DFT results

MgInBi(001) in Pnma, 12.8 Å thick layer by hybrid DFT (HSE06) (remark: doubtful: it includes the strain energy of another functional's geometry) → surface energy 0.6 J/m2
Ti4Co5Ag in P4/mmm, (110) surface, 8.4 Å film by DFT (r2SCAN) → surface energy 2.0 J/m2
Mn3Co3Si2(11-20) in R3m, 7.9 Å thick layer by DFT (r2SCAN) → surface energy 1.9 J/m2
MnCu4S5(100) in I-4, 4.0 Å thick layer by vdW-DF2 (remark: doubtful: it includes the strain energy of another functional's geometry) → surface energy 0.6 J/m2
Sc2IrPt(110) in P4/mmm, 9.1 Å thick layer by DFT (LDA) (remark: doubtful: it includes the strain energy of another functional's geometry) → surface energy 1.9 J/m2
Ta2NbO6 in P42/mnm, (100) surface, 9.9 Å film by r²SCAN+D3(BJ) → surface energy 1.6 J/m2
LiO (lithium peroxide) in Pnma, (001) slab, 12.3 Å thick layer by HSE12s (remark: doubtful: it includes the strain energy of another functional's geometry) → surface energy 0.9 J/m2
Zr2PdGe2(100) in P4/mbm, 13.2 Å thick layer by DFT-PBEsol → surface energy 2.0 J/m2